Computed values

Q: What does ωB97M-V/SMD//B3LYP-D4 give for the aqueous cleavage of the Ga-N bond of Ga(OH)2(H2O)-NHGa(OH)2(H2O) (a cluster model of GaN) by two HF (3 further explicit waters, etchant at 1 mol/L, its parts already together, a path on which the metal first binds the new group) (remark: this method missed its lab check; includes the metal's uptake of water; the metal may hold too few waters; forms with a further bridge, which can be much lower, were left out)?
A: The Gibbs free energy at 25 °C of intermediate Int1 (after the metal binds a new ligand other than water, before bond cleavage) referenced to the infinitely separated reactants is -42.9 kJ mol⁻¹ and the ΔG of TS2 vs. separated reactants (Ga–F formation, 25 °C) is -22.3 kJ mol⁻¹.

Task: estimate the r2SCAN-D4/SMD//B3LYP-D4 result for the oxidative attack of Br2 on the In–Sb bond of the In(OH)2(H2O)–SbH2 cluster model of InSb in water (explicit solvation by 3 extra waters, 1 molar etchant, oxidation in more than one elementary step) (remark: this method missed its lab check; includes the metal's uptake of water; the metal may hold too few waters).
Answer: Gibbs energy of the first intermediate relative to the separated reactants, with the bond whole and no new group other than water on the metal after the oxidant has split, 25 °C -181.1 kJ mol⁻¹, relative Gibbs free energy of intermediate 2 vs. separated reactants, target bond still intact, no new ligand other than water on the metal after oxidant cleavage, at 25 °C -205.3 kJ mol⁻¹, Gibbs free energy of TS3 (In-Sb bond cleavage) relative to the separated reactants at 25 °C -174.8 kJ mol⁻¹ and product-complex free energy at 25 °C, referenced to the free reactants -281.4 kJ mol⁻¹

Q: What does ωB97M-V/C-PCM//B3LYP-D4 give for PO(OH)2-OPO(OH)2 + HF + H3O⁺ in water, P-O bond cleavage (cluster model of phosphosilicate glass) (3 additional explicit water molecules, 1 M preassociated etchant, associative pathway) (remark: this method missed its lab check)?
A: The relative Gibbs energy of intermediate 1 (adduct, 25 °C, separated reactants = 0) is 32.7 kJ mol⁻¹.